## YVOSe2 [C2/m], at 5 GPa
HISS results
volume: 17 Å³/atom

## Ti4AlSiN2 [P-6m2]
GGA-PBEsol results
lowest optical phonon at the zone centre (negative if imaginary): 114.2 cm⁻¹
resistivity from phonons at 300 K (in the basal plane): 16.78 μΩ cm
resistivity from phonons at 300 K (along c): 46.61 μΩ cm
electron-phonon coupling constant λ: 0.315
electrons' mean free path at 300 K: 6.673 nm

## BaMgPd2Ag2 [P-3m1, #164]
HSE results
formation energy: -0.4 eV/atom

## YNbS4 [C2/c, #15]
TPSS results
remark: doubtful: it includes the strain energy of another functional's geometry
formation energy: -1.3 eV/atom

## Sc4AlN5 [I4/m]
r²SCAN results
computed band gap: 0.7 eV

## Mn3Rh [Pm-3m, #221], +2.25% biaxial strain in the (001) plane
LDA (VWN) results
density of states within about 0.2 eV of the Fermi level: 1.588 states/eV per atom
mean Fermi velocity: 2.936 10⁵ m/s
largest spin moment on one atom: 0.000 μB
observed: unstrained Mn3Rh (cubic, Pm-3m): ordered moment = 3.5 μB (for Mn, 4.2 K)

## HfTiNi6 [Cmmm, #65]
LDA results
computed band gap: 0.0 eV

## ZrPtPd2 [Cmcm, #63]
GGA-PBEsol results
formation energy: -0.9 eV/atom

## VNi2Ag [P4/mmm, #123]
MACE-MPA-0 (machine-learned potential) results
remark: without LO-TO splitting
highest zone-center phonon frequency: 252 cm-1

## LaNi2P2 [I4/mmm]
LDA results
density of states within about 0.2 eV of the Fermi level: 0.359 states/eV per atom

## MnGaGe [P4/nmm], -2.4% uniaxial strain along [100]
r²SCAN results
lowest optical phonon at the zone centre (negative if imaginary): 88.42 cm⁻¹

## TiCo5 [Cmmm]
GGA-PBEsol results
net magnetic moment: 0.9 μB/atom

## Cu2CdGeS3Se [Cm, #8]
r2SCAN+SOC results
remark: doubtful: it includes the strain energy of another functional's geometry
formation energy: -0.5 eV/atom

## Ga2Al2As3P [Cmm2, #35]
HSE results
computed smallest direct gap: 2.013 eV

## Ba2SSe [R-3m, #166], -2.4% uniaxial strain along [0001], other dimensions held
LDA (VWN) results
computed band gap: 1.9 eV

## Hf3STe3Se2 [P1, #1]
r2SCAN+D3(BJ) results
computed band gap: 0.2 eV

## Ta2Al [I4/mmm, #139]
rev-vdW-DF2 results
remark: without LO-TO splitting
highest zone-center phonon frequency: 304 cm-1

## SnGe3 [Cm, #8]
r2SCAN+rVV10 results
computed band gap: 0.0 eV

## ZnCd5S4Te2 [P1]
r2SCAN+SOC results
computed smallest direct gap: 0.925 eV

## Cd2Mg2STe2Se [Amm2]
MS0 results
volume: 30 Å³/atom

## SnSTe [I2_12_12_1, #24]
r²SCAN results
volume: 35 Å³/atom

## Na2Be2AsP [Imma, #74]
r2SCAN-L results
volume: 16 Å³/atom

## rhombohedral Sb [R-3m], +1% biaxial strain in the (11-20) plane, other dimensions held
r²SCAN results
lowest optical phonon at the zone centre (negative if imaginary): 114.1 cm⁻¹

## Ba2SrZr3O9 [P3m1, #156]
GGA-PBEsol results
lowest optical phonon at the zone centre (negative if imaginary): -110.3 cm⁻¹
mean electronic relative permittivity: 4.833
long-wavelength refractive index (mean over directions): 2.198
birefringence (extraordinary less ordinary index): -0.002

## In4PN2Sb [P-4m2]
PBEsol+D3(BJ) results
volume: 21 Å³/atom

## Sr2Cu3Al [Cm]
HSE results
remark: doubtful: this method may have relaxed the cell to another structure than the given one
formation energy: -0.1 eV/atom

## PbO (plumbous oxide) [I4/m, #87], +2.4% shear strain between [100] and [001]
rVV10 results
remark: without LO-TO splitting
highest zone-center phonon frequency: 475 cm-1

## BaSrC2O6 [Pm, #6]
MACE-MPA-0 (machine-learned potential) results
shear modulus (Hill average): 19.36 GPa
Young's modulus (Hill average): 51.57 GPa
highest zone-centre vibration of the computed cell: 1414 cm⁻¹
energy of mixing from BaCO3 and SrCO3 in the P21/m structure: 9.519 meV/atom
Poisson's ratio (Hill average): 0.332
longitudinal speed of sound in a polycrystal: 4.525 km/s

## Al4NP2As [Cm, #8]
HSE results
computed band gap: 1.0 eV

## Ti3MoGe2 [P-3m1, #164]
rev-vdW-DF2 results
computed band gap: 0.0 eV

## HfPt2S4Se2 [P-3m1, #164]
rVV10 results
lowest optical phonon at the zone centre (negative if imaginary): 23.72 cm⁻¹

## AgCu7 [P4/mmm]
r2SCAN+SOC results
volume: 12 Å³/atom